First-principles data

## hexagonal La₂O₃(0001) hydroxylated to 10.0 OH groups/nm², surface O atom (bonded to 3 La, and to Al of the adsorbate; 0.3 Å below the adsorbate-free surface's top heavy atom; one of 2 alike) beside the adsorbed product of the step O-H* + O-AlMe(OiPr)* → (O)2Al(OiPr)* + CH4 (earlier: AlMe2(OiPr) monomer binds at O-H and loses Me as CH4), coverage 0.83 per nm²
r²SCAN on r²SCAN+rVV10 geometries results
remark: one of several forms of this termination; the surface is metastable, as it has a lower form; the product may have lower forms; a little less sure, as it converged slowly
final-state Bader charge of O, including the core-hole charge: -0.88 e

## H-terminated 4H-SiC(0001) (one H per surface Si atom), etch step (*C)3SiH + H2O2(g) → (*C)2SiH(OH) + *C(OH) (H2O2 breaking the Si-C back bond), 0.98 nm² cell
r²SCAN+rVV10 results
remark: on the hexagonally stacked one of this polytype's two terraces
ΔZPE_ads (before reaction): 0.01 eV

## the aqueous cleavage of the Si-O bond of Si(OSiH3)F2-OSiH3 (a cluster model of SiO2) by OH⁻, 1 further explicit water, etchant at 1 mol/L, associative path
ωB97M-V/SMD//B3LYP-D4 results
remark: this method missed its lab check; in ωB97M-V/SMD it lies below a neighboring minimum, so is no barrier from that side; with so few waters the separated reactants lie too high, so the etchant seems too reactive
Gibbs energy of activation for TS1 measured from the separated reactants (Si-O formation and H transfer, 25 °C): 20.4 kJ/mol

## gaseous CoCl2(NHMe2), name: dichloro(dimethylamine)cobalt
G0W0@ωB97X-D3(BJ)//ωB97X-D3(BJ) results
remark: not checked against measurements
electron binding energy of occupied level 1, numbered downward from the highest with degenerate levels taken together: 9.8 eV
electron binding energy of occupied level 2, numbered downward from the highest with degenerate levels taken together: 10.0 eV
electron binding energy of occupied level 3, numbered downward from the highest with degenerate levels taken together: 10.2 eV
electron binding energy of occupied level 4, numbered downward from the highest with degenerate levels taken together: 10.5 eV
electron binding energy of occupied level 5, numbered downward from the highest with degenerate levels taken together: 11.1 eV
electron binding energy of occupied level 6, numbered downward from the highest with degenerate levels taken together: 11.2 eV

## a-GaZnO (Ga:Zn = 1:1), O atom (bonded to 3 Ga at 1.89 Å), defect-free, quenched sample 5
HSE06 on r²SCAN geometries results
remark: such values missed their lab check; a learned potential made the glass
¹⁷O quadrupole coupling C_Q (eQV_zz/h): 4.90 MHz

## the reaction CH3CH(CH3)OH* → CH3CH(CH2)OH* + H* on Ru(0001) precovered with 2.0 CH2CHCHCH2 per nm², 1.02 nm² cell
optB88-vdW//rev-vdW-DF2 results
remark: the same calculation in rev-vdW-DF2 missed its lab check on clean surfaces' barriers; any barrier to entering the layer is left out
apparent activation barrier, referenced to the gas-phase reactant: 0.05 eV

## second transition state in the aqueous cleavage of the Ga-O bond of Ga(OH)2(H2O)-OSi(OH)3 (a cluster model of a silicate of Ga) by F⁻, 3 further explicit waters, etchant at 1 mol/L, a path on which the metal first binds the new group; at this point: Ga-O breaks and 2 H transfers
B3LYP-D4/C-PCM results
gallium–oxygen separation along the bond to the leaving group: 2.147 Å
imaginary frequency magnitude: 1051 cm^-1

## diamond cubic Si (Fd3̄m, no. 227), substitutional Au dopant next to a substitutional Ga dopant, charge +1, spin 1/2, about Cs symmetry
PBEsol on HSE06 geometries results
integrated spin density summed over all Au sites: 0.12 electrons
integrated spin density summed over all Ga sites: 0.02 electrons
integrated spin density summed over all Si sites: 0.86 electrons

## Cu2O (Pn-3m), Na on Cu's site next to interstitial H, charge +1, C1 symmetry, local vibrational mode: the highest of 6, mainly a stretch of O-H
r²SCAN results
remark: the structure may be metastable in r2SCAN; the neighbours' giving way would lower it by roughly 2%
1D anharmonic fundamental frequency along this mode: 3101 cm^-1
anharmonic wavenumber of the first overtone: 5897 cm^-1
ν_anh(0→1) with D replacing H: 2314 cm^-1
ν(H)/ν(D) (anharmonic): 1.340
relative anharmonic correction to the harmonic frequency: -7.9 %

## aqueous cleavage of the Si-Si bond of SiHF-Si on an edge of a ten-atom cage cut from silicon and capped with H, as on a (100) face (a cluster model of silicon) by acid hydrolysis with H3O⁺, 3 further explicit waters, etchant at 1 mol/L, an alternative to the lowest path found, direct path with no adduct
r²SCAN-D4/SMD//B3LYP-D4 results
remark: this method missed its lab check; probably too high, as the hydronium must stay beside the bond
activation free energy at 25 °C (largest rise from the reactants or any earlier minimum): 147.2 kJ/mol

## a-GaZnO (Ga:Zn = 2:1), O atom (bonded to 2 Ga and 1 Zn; 2.94 Å from the defect) at interstitial H (charge -1; as a hydroxyl; nearest metals Ga at 2.5 Å, Zn at 2.5 Å, Zn at 2.5 Å, Zn at 2.6 Å and Ga at 2.7 Å)
HSE06 on r²SCAN geometries results
remark: such values missed their lab check; a learned potential made the glass; metals trap two of the electrons; includes a lasting rearrangement of the glass
¹⁷O quadrupole coupling C_Q (eQV_zz/h): 5.61 MHz

## HfZrO₄ (Pc, no. 7), W incorporated on the Hf sublattice next to an O interstitial, polar orthorhombic phase, Hf and Zr in alternate (001) planes, charge +1, spin 1/2, about C1 symmetry, nucleus: O with 1 W at 1.91 Å, 1 O at 1.97 Å, 1 Hf at 2.18 Å and 1 Zr at 2.46 Å, part of the defect, 1.97 Å from the atom with the most spin
r²SCAN on HSE06 geometries results
remark: this charge is never the stable one; in a test radical the isotropic part was over 25% off the all-electron value
a_iso(¹⁷O): -83.1 MHz
anisotropic ¹⁷O hyperfine coupling constant b (A∥ = a + 2b): -59.6 MHz

## the reaction AlH2(Me-amd)* → AlH2* + Me-amd* on Al/Cu-terminated η2-CuAl(001) (axes b < c < a), Me-amd: N,N'-dimethylacetamidinate
harmonic transition-state theory on rev-vdW-DF2 results
remark: this method missed its lab check on barriers
log10 of the forward rate constant in s⁻¹ at 200 °C: 9.7
log10 of the forward rate constant in s⁻¹ at 300 °C: 10.5
log10 of the forward rate constant in s⁻¹ at 400 °C: 11.1
log10 of the reverse reaction rate per site in s⁻¹ at unit coverages and 300 °C: 8.3
log10 of the reactive uptake coefficient per gas-surface collision at T = 300 °C: 0.0

## dissociation of adsorbed CH₃CH₂CH₂CH into CH₃CH₂CH₂C* and H* on Al-terminated Ni₂Al₃(101̄1)
RPBE//rev-vdW-DF2 results
remark: not checked against measurements
ΔE_rxn (species adsorbed separately): -0.26 eV

## aqueous-phase scission of the indium–arsenic bond in InCl₂(H₂O)-AsH₂ (a molecular model for InAs) by the OH⁻ ion, 3 further explicit waters, etchant at 1 mol/L, hydrolysis
r²SCAN-D4/SMD//B3LYP-D4 results
remark: this method missed its lab check; in ωB97M-V/SMD it lies below a neighboring minimum, so is no barrier from that side; includes the metal's uptake of water; the metal may hold too few waters
G(TS2) − G(separated reactants) for the In–As bond-breaking step at 25 °C: 4.5 kJ/mol

## Ir (Fm3̄m, no. 225), (111) cleavage with Sn replacing Ir atoms at the fracture plane, 3.91 Sn per nm² or 1 per 4 primitive cells of the plane, neutral cell, cut between atomic planes 2.22 Å apart
r²SCAN+rVV10 on r²SCAN geometries results
remark: not checked against measurements
W_sep(with Sn) − W_sep(pure) per Sn atom for rigid cleavage: -1.28 eV
peak cohesive stress in unrelaxed cleavage, approximated by the stress at r2SCAN's peak-stress opening: 38.2 GPa
relative change in cohesive strength vs. the pure crystal (estimated at the r2SCAN peak-stress separation): -15.3 %